crystal	case	method	nearest-neighbor Pd-Te distance (charge state 0) [angstrom]
alpha-Sb2Te3	interstitial palladium atom	r2SCAN+rVV10	2.84